Calculated properties

Formula & Space group & Case & Theory & Remark & Result \\
\hline
monoclinic HfO₂ & P2₁/c, no. 14 & Oᵢ defect, spin-1/2 center with charge -1 and roughly C1 symmetry & HSE06 hybrid DFT & this charge is never the stable one & spin population summed over all Hf atoms -0.04 electrons; spin population summed over all O atoms 1.04 electrons \\
gas-phase dissociative ionization e⁻ + α-terpinene → C10H15⁺ (SMILES C[C](C)C1=CC=C(C)CC1) + H + 2 e⁻ & - & parent molecule: 1-isopropyl-4-methyl-1,3-cyclohexadiene & ωB97M-V//ωB97X-D3(BJ) & - & thermodynamic energy threshold E_thr at 0 K 9.36 eV \\
amorphous In-Ga-Zn oxide (In:Ga:Zn = 3:1:1) & - & In atom (with a share of the trapped electrons; neighbours O at 2.16, 2.19, 2.29 and 2.33 Å; nearest metal In at 2.81 Å; 3.61 Å from the defect) at interstitial H (charge -1; as a hydroxyl; nearest metals In at 2.5 Å, Zn at 2.7 Å, In at 2.7 Å, In at 2.8 Å and In at 3.1 Å) & HSE06 on r2SCAN geometries & such values missed their lab check, which had only other elements; a learned potential made the glass; it may ionize in a larger cell; metals trap two of the electrons, and in HSE06 such forms are almost never as stable as charge +1; includes a lasting rearrangement of the glass & nuclear quadrupole interaction constant C_Q(¹¹⁵In) -198 MHz; electric-field-gradient (EFG) asymmetry η 0.81 \\
step in which adsorbed CH₂C(CH)C(CH₂)O and adsorbed O react to give adsorbed CH₂C(C)C(CH₂)O and adsorbed OH on Ru(101̄1) & - & - & optB88-vdW//rev-vdW-DF2 & not checked against measurements & reaction energy relative to isolated adsorbed species, without coadsorbate interactions 0.19 eV \\
TiN (100), bare & - & reaction [C2H3O2]* + Zr(NMe2)4 → NMe2* + [C2H3O2]Zr(NMe2)3* (Zr(NMe2)4 = tetrakis(dimethylamido)zirconium) at a full inhibitor layer of acetic acid (bound by AcOH → C2H3O2* + ½ H2; 5.6 per nm²), A = 1.78 nm² per cell & optB88-vdW//r2SCAN+rVV10 & not checked against measurements; a higher saddle may lie on the way; an unconfirmed saddle; its electronic state is in doubt & activation barrier from the adsorbed state 2.16 eV \\
O vacancy in the vicinity of the a-SiO₂/a-HfO₂ interface (model no. 2) & - & 1.2 Å into the amorphous SiO2 from interface 1, total charge 0, reaction: Si-Si + a free H atom → Si• + H-Si, or a bridge of H & r2SCAN+rVV10 + transition-state theory with a kT/h prefactor & one path at one site in one model; not checked against measurements & log10 kr (s⁻¹, ZPE-corrected, T = 125 °C) 6.3; log10 kr (s⁻¹, ZPE-corrected, T = 400 °C) 9.2 \\
gas-phase ion-pair formation e⁻ + Hf(NEtMe)4 → Hf(NEtMe)3⁺ (rearranged) + NEtMe⁻ + e⁻ & - & - & ωB97M-V//ωB97X-D3(BJ) & not checked against measurements & thermodynamic energy threshold E_thr at 0 K 8.41 eV \\
perovskite SrTiO3 with 1 La for Sr and 1 Al for Ti in 4 formula units & - & lowest arrangement found, (001) film clamped to the lattice of SrMoO3, space group P1, pseudocubic axes a ≤ b & DFT (PBEsol) & not checked against measurements; for one orientation of the dopants; omits the quantum motion that keeps real SrTiO3 non-polar; includes local shifts around the defects & average polar shift of Ti in the a direction 0.060 Å; average polar displacement of Ti along b 0.077 Å; average polar displacement of Ti along c 0.006 Å \\
C54 TiSi2(001) / 4 atomic planes of bcc Ta(110) / bcc Mo(110) junction & - & layer sequence from the bottom, lattice-matched with 6:15:16 surface cells, maximum strain of 4%, close-packed rows rotated 1° and 0°, each relative to the crystal below, lattice parameters a < b < c & PBEsol + Landauer transport & the same calculation in r2SCAN missed its lab check on sharp joins of pure metals; an idealized interface & specific resistance 2.63 fΩ m²; average interface reflection coefficient for electrons coming from the TiSi₂ below 53.0 %; mean probability of electron backscattering into the upper Mo for incidence from that side 78.6 %; area-normalised Landauer conductance, G/A 0.2501 ×10¹⁵ S/m² \\
amorphous Al2O3 with 7.2 OH per nm² & - & H2 adsorbed on a full inhibitor layer of HCOOH (bound by HCOOH + OH* → CHO2* + H2O; 4.5 per nm²), 1.11 nm² cell & ωB97M-V//r2SCAN+rVV10 & r2SCAN+rVV10 missed its lab check on layers' densities and losses; one patch of a glass that a learned potential made; the slab has a lower form & molecular E_ads, negative for exothermic adsorption -0.10 eV \\
Si(111) with one F bonded to every outermost Si atom & - & etch step (*Si)3Si• + SF4(g) → (*Si)3SiF + SF3(g) (the dangling bond taking F from SF4), surface area of 1.15 nm² per cell & r2SCAN+rVV10 & - & bond distance of the new Si–F bond in the final state 1.60 Å \\
a-InGaO (In:Ga = 1:2) & - & In atom (neighbours O at 2.08, 2.09, 2.14, 2.17, 2.21 and 2.34 Å; nearest metal Ga at 2.85 Å; 5.03 Å from the defect) at an O vacancy (charge +1; the missing O was bonded to 1 In and 3 Ga; nearest metals Ga at 1.8 Å, Ga at 1.8 Å, Ga at 2.3 Å, In at 2.8 Å and Ga at 3.1 Å) & HSE06 on r2SCAN geometries & not checked against measurements; a learned potential made the glass; this method's Ga and In couplings were 30 to 70% too small in two measured radicals; the isotropic part lacks core polarization; this form is never the stable one in HSE06 & ¹¹⁵In isotropic hyperfine coupling constant 100 MHz; principal hyperfine parameter Aii of ¹¹⁵In (smallest in magnitude) 98.0 MHz; intermediate-magnitude principal value of the ¹¹⁵In hyperfine tensor 98.0 MHz; ¹¹⁵In hyperfine interaction along the principal axis of strongest coupling 104 MHz \\
gas-phase reaction MoOF4 + Si(OOH)(OSiH3)3 → MoO(OOSi(OSiH3)3)F3 + HF & - & second reactant: a molecular model of a hydroperoxide; surface modeled: silica & PW6B95-D3(BJ)//ωB97X-D3(BJ) & not checked against measurements; the new group bends back onto the metal, which a surface may not allow & reaction enthalpy ΔHr (298 K) -8.7 kJ/mol \\
amorphous SiO2 on amorphous InGaZnO4 (model 2) & - & model's only O atom bonded to two Zn and one Ga in the amorphous InGaZnO4 in a stack & PBEsol on HSE06 geometries & atoms' shifts narrowly missed their lab check; one small model of the interface & O 1s binding energy shift in the initial-state approximation, relative to the average binding energy in the interior of the amorphous InGaZnO₄ -0.41 eV \\
hydroxylated m-ZrO₂(1̄11) with 4.5 bridging OH/nm² & - & bis(ethylcyclopentadienyl)ruthenium adsorbed on a full inhibitor layer of (dimethylamino)trimethylsilane (bound by SiMe3(NMe2) + H* → SiC3H9* + C2H7N; 3.0 per nm²), less one molecule per cell,, A = 1.33 nm² per cell & ωB97M-V//r2SCAN+rVV10 & not checked against measurements & molecular E_ads, negative for exothermic adsorption -1.27 eV \\
gaseous MoCl4F & - & - & ωB97X-D3(BJ) & - & dipole moment μ 0.47 D \\
coincidence interface of tetragonal MoSi2(110) with N-terminated WC-type TaN(0001) & - & commensurate 4:9 interface supercell, rotated 0.1°, TaN strained 2.8%/2.5% & r2SCAN meta-GGA & an idealized interface & closest Mo-N contact distance between the two sides of the interface 2.06 Å; closest Mo-Ta contact distance between the two sides of the interface 2.85 Å; closest Si-N contact distance between the two sides of the interface 1.71 Å; closest Si-Ta contact distance between the two sides of the interface 2.56 Å \\
Pca2_1 ZrO₂:Nb with 12.5% Nb and 3.12% charge-compensating vacancies, both on the cation sublattice & - & σ = 0, one Zr₂₇Nb₄O₆₄ SQS supercell, coherent polarization reversal with polar/spacer layer exchange & r2SCAN+rVV10 & not checked against measurements & polarization reversal barrier 42.8 meV per formula unit; energy offset of the reversed-polarization state from the starting state, without dopant migration 9.8 meV per formula unit; spontaneous polarization Ps (half the switched charge along c) 56.0 μC/cm2 \\
amorphous InGaZnO4 of low density (5.24 g/cm³) & - & O atom (bonded to 1 In, 1 Ga and 1 Zn; 3.22 Å from the defect) at an O vacancy (charge +2; the missing O was bonded to 2 Ga and 1 Zn; nearest metals Ga at 2.3 Å, Ga at 2.8 Å, Zn at 3.4 Å and In at 4.0 Å) & LAK on r2SCAN geometries & such values missed their lab check; a learned potential made the glass & C_Q(¹⁷O) 4.09 MHz \\
gaseous TeH(NMe2) & - & name: (dimethylamido)hydridotellurium & ωB97M-V without VV10//ωB97X-D3(BJ) & not checked against measurements & rotationally averaged electronic polarisability in the static limit 11.4 Å³ \\
gas-phase reaction CH3CH2SH + Si(OH)3(Si(OH)3) → SiH(OH)3 + Si(OH)3(SCH2CH3) & - & second reactant: a molecular model of an oxygen vacancy, which is an Si-Si bond; surface modeled: silica & r2SCAN-D4//ωB97X-D3(BJ) & not checked against measurements & reaction enthalpy ΔHr (298 K) -81.3 kJ/mol \\
Sn-doped stepped Rh(211) (one dopant atom on the Rh site 2.2 Å below the surface) & - & - & rev-vdW-DF2 & - & height of Sn relative to the top atomic plane of the clean surface -2.19 Å; distance of Sn from the ideal lattice position 0.04 Å; shortest d(Sn–Rh) 2.66 Å; Bader charge on Sn 0.90 e; largest shift in a host atom's position 0.09 Å \\
splitting of Al(C₂H₅)₂Br* into Al(C₂H₅)Br* and C₂H₅* on Al-terminated γ-TiAl(110) & - & - & rev-vdW-DF2 & this method puts whole depositions too far uphill & reaction energy relative to isolated adsorbed species, without coadsorbate interactions -0.04 eV \\
dissociation of adsorbed Ta(CH₃O)₂(NH₃) to adsorbed Ta(CH₃O)₂ and NH₃ on N-terminated ε-TaN(101̄1) & - & - & r2SCAN+rVV10//rev-vdW-DF2 & this method puts whole depositions too far uphill & reaction energy relative to isolated adsorbed species, without coadsorbate interactions -0.64 eV \\